Calculated properties

TiI2* on N/Ti-terminated TiN(100) by rev-vdW-DF2 (remark: this method missed its lab check) => formation energy (against Ti(s), HI(g) and H2(g)) -3.66 eV
adlayer of MeCp on Al/Sc-terminated Al3Sc(111), slab cell with a surface area of 2.03 nm² by optB88-vdW//rev-vdW-DF2 (remark: not checked against measurements; the surface itself rearranges) => mean formation energy per adsorbate (2.5 per nm², against CH4(g) and H2(g)) 5.00 eV, mean formation energy per adsorbate (3.0 per nm², against CH4(g) and H2(g)) 5.13 eV, mean formation energy per adsorbate (3.4 per nm², against CH4(g) and H2(g)) 5.33 eV, mean formation energy per adsorbate (3.9 per nm², against CH4(g) and H2(g)) 5.67 eV
PCl3 adsorbed on bare Ru(0001), coverage 0.99 per nm², intact by r2SCAN+rVV10 (remark: at best metastable, as a reacted form is lower in r2SCAN+rVV10) => net Bader charge on the adsorbate -0.28 e, work function change on adsorption -0.35 eV
the aqueous cleavage of the Si-O bond of Si(OH)2-O in the ring Si(OH)2O(SiH2O) (a cluster model of strained SiO2) by water, 3 further explicit waters, in pure water, associative path by PBE0-D3(BJ)/SMD//B3LYP-D4 (remark: this method missed its lab check) => Gibbs energy barrier at 25 °C (largest rise from the reactants or any minimum reached first) 26.9 kJ/mol, log10 of the Eyring rate per bond in s⁻¹ (25 °C, in pure water) 8.1
amorphous In-Ga-Zn oxide (In:Ga:Zn = 3:1:2), O atom (bonded to 1 In, 1 Ga and 1 Zn; 2.89 Å from the defect) at an O vacancy holding one H (charge +1; as H on metal; the missing O was bonded to 4 In; nearest metals In at 2.0 Å, In at 2.3 Å, In at 2.4 Å, In at 2.4 Å and In at 3.4 Å) by HSE06 on r2SCAN geometries (remark: such values missed their lab check; a learned potential made the glass; the structure isn't a minimum in HSE06; includes a lasting rearrangement of the glass; the sign means little, as η is near 1) => quadrupole coupling C_Q of ¹⁷O 2.80 MHz
Al3Zr (I4/mmm), jump of one host Al atom into a neighboring Al vacancy, 2.83 Å jump with fractional vector -0.5, -0.5, 0, from the 4c Al site to an equivalent one, D023 structure by r2SCAN + a wind-force scattering model (remark: this method missed its lab check; the calculated sign isn't robust; its sign is often wrong in transition metals) => electron-wind coefficient K, the wind's effective charge times the resistivity (negative if pushed along the electron flow) (current along the jump) -5 μΩ cm
vapor-phase conversion of ZrF4 and AlI3 into ZrF3I and AlFI2 by exchange of ligands by collision-limit rate theory on PW6B95-D3(BJ)//ωB97X-D3(BJ) (remark: not checked against measurements; no saddle was found, and the real rate may be far lower; the pair may be trapped as a complex) => log10 of an upper bound on the rate constant in cm³ molecule⁻¹ s⁻¹ (100 °C, high-pressure limit) -9.9, log10 of an upper bound on the rate constant in cm³ molecule⁻¹ s⁻¹ (200 °C, high-pressure limit) -9.8, log10 of an upper bound on the rate constant in cm³ molecule⁻¹ s⁻¹ (300 °C, high-pressure limit) -9.7, log10 of an upper bound on the rate constant in cm³ molecule⁻¹ s⁻¹ (400 °C, high-pressure limit) -9.6
WC-type MoP, r2SCAN-relaxed structure by r2SCAN + Boltzmann transport with a constant mean free path (remark: not checked against measurements) => transverse orbital magnetoresistance Δρ/ρ (averaged over three axes, with field times mean free path at 100 T nm) 0.17 %, transverse orbital magnetoresistance Δρ/ρ (averaged over three axes, with field times mean free path at 1000 T nm) 7.8 %, longitudinal orbital magnetoresistance Δρ/ρ (averaged over three axes, with field times mean free path at 100 T nm) 0.050 %, longitudinal orbital magnetoresistance Δρ/ρ (averaged over three axes, with field times mean free path at 1000 T nm) 3.0 %
amorphous Al2O3 with 7.2 OH per nm², Si atom (bonded to 3 H and Cl, and to O of the surface) of intact adsorbed SiH3Cl, coverage 0.90 per nm² by r2SCAN on r2SCAN+rVV10 geometries (remark: one small patch, and a learned potential made the glass; the surface is metastable, as it has a lower form; a bond of the surface opens) => Bader charge of Si (ground state) 2.73 e, Bader charge of Si (with the core hole, counting its charge) 1.97 e, adsorbate's gain of Bader electrons with the core hole (which overstates the charge transfer) 0.23
hydroxylated monoclinic ZrO2(-111) surface (4.5 bridging OH/nm²), O atom (in C2H7NOZr; bonded to H and Zr) of the adsorbed product of the step (O)2Zr(NMe2)2* + H2O → (O)2Zr(NMe2)(OH)* + HNMe2 (earlier: Zr(NMe2)4 binds at O-H and loses NMe2 as HNMe2, then the grafted group loses NMe2 as HNMe2 to another O-H), adsorbate coverage of 0.75 per nm² by PBEsol ΔSCF on r2SCAN+rVV10 geometries (remark: its lab check passed, but had no case like this; the product may have lower forms) => core-level O 1s binding energy (from the vacuum level of the adsorbate-free surface, calibrated to one measured line) 536.15 eV, core-level O 1s binding-energy shift (relative to the substrate's own line) 1.32 eV
Si0.5Ge0.5(100)-(2×1), one H per dimer atom, with 4.9 H per nm² then replaced by Br, reaction H(surface) + HBr(g) → Br(surface) + H2(g), 1.23 nm² slab cell by rev-vdW-DF2//r2SCAN+rVV10 (remark: r2SCAN+rVV10 missed its lab check on metals; one random arrangement of the alloy) => mean reaction energy (from zero up to this coverage) -0.87 eV, mean reaction energy (from 3.3 per nm² up to this coverage) -0.77 eV
the reaction SiH2Cl* → SiHCl* + H* on Si-terminated TiSi(210) (axes b < c < a) by RPBE//rev-vdW-DF2 (remark: not checked against measurements) => reaction energy (each species adsorbed separately) 0.13 eV